According to GGA-PBEsol, Au3Cu3P2S8 (P1) (at the lattice parameters of Ag3Cu3P2S8) has an effective mass of electrons of 0.32 m₀.